{"compound": "Ag5CuSn6", "space_group": "#148", "method": "r2SCAN", "E_f [eV per atom]": 0.09}
{"compound": "NbWTe4", "system": "2D sheet", "method": "MACE-MPA-0 (machine-learned potential)", "E_f [eV per atom]": -0.28}
{"compound": "SnGe2N4", "space_group": "#9", "method": "PBEsol", "remark": "doubtful: it includes the strain energy of another functional's geometry", "E_f [eV per atom]": 0.05}
{"compound": "CaCdSn2O6", "space_group": "R3", "method": "MACE-MPA-0+D3(BJ) (machine-learned potential)", "E_f [eV per atom]": -2.11}
{"compound": "CuPt-ordered Ga2PAs", "space_group": "R3m", "method": "r2SCAN", "E_f [eV per atom]": -0.48}
{"compound": "Ta2WS6", "space_group": "Cm", "method": "PET-OMat-S (machine-learned potential)", "remark": "doubtful: it includes the strain energy of another functional's geometry", "E_f [eV per atom]": -0.95}
{"compound": "SrRu2As2", "space_group": "#139", "method": "PET-OMat-S (machine-learned potential)", "E_f [eV per atom]": -0.64}
{"compound": "Ti3Cr2N5", "space_group": "#12", "method": "PBEsol", "E_f [eV per atom]": -1.38}
{"compound": "TiCo6Si6", "space_group": "P6/mmm", "method": "LDA", "remark": "doubtful: it includes the strain energy of another functional's geometry", "E_f [eV per atom]": -0.70}
{"compound": "NbAs2 (niobium diarsenide)", "space_group": "#12", "method": "LDA", "remark": "doubtful: it includes the strain energy of another functional's geometry", "E_f [eV per atom]": -0.58}
{"compound": "MgZnGe2O6", "space_group": "R3", "method": "LDA", "remark": "doubtful: it includes the strain energy of another functional's geometry", "E_f [eV per atom]": -2.17}
{"compound": "V2CrTa3C6", "space_group": "#174", "method": "r2SCAN+rVV10", "E_f [eV per atom]": -0.04}
{"compound": "Bi2ScSbSe2Te4", "space_group": "#6", "method": "PBE+D3(BJ)", "E_f [eV per atom]": -0.48}
{"compound": "wurtzite cadmium telluride", "method": "PBE", "remark": "doubtful: it includes the strain energy of another functional's geometry", "E_f [eV per atom]": -0.43, "measured": "CdTe (F-43m): formation enthalpy = -100.7 kJ/mol (298.15 K, calorimetry)"}
{"compound": "CeLaTe6", "space_group": "#38", "method": "r2SCAN", "remark": "doubtful: it includes the strain energy of another functional's geometry", "E_f [eV per atom]": -1.19}
{"compound": "NbWS4", "system": "2D sheet", "method": "MACE-MPA-0 (machine-learned potential)", "E_f [eV per atom]": -0.93}